a hydrogen-like model (on r²SCAN's band mass) predicts that S substituting for P (S_P) in ordered BeGe0.5Si0.5P2 (space group #82) (remark: a hydrogen-like estimate) has a donor ionization energy of 0.04 eV and a deepest defect level measured from the nearest band edge of 0.04 eV.

r²SCAN, against HSE06's band edges gives an O vacancy (V_O) in Zn2TeO5 (space group #15) a donor ionization energy of 1.27 eV and a deepest defect level measured from the nearest band edge of 1.47 eV.